DFT results

r²SCAN gives CsK3H4O4 in P1 a mean distance from Cs to its 9 nearest neighbours of 2.922 Å.